Simulation summary

1. Ta2Nb2Pt (Cm), +3.6% uniaxial strain along [010], other dimensions held: r2SCAN+SOC average DOS within approximately ±0.2 eV of the Fermi level 0.772 states/eV per atom
2. Y2ScNiCu2Al3 (No. 38): r2SCAN+rVV10 average DOS within approximately ±0.2 eV of the Fermi level 0.720 states/eV per atom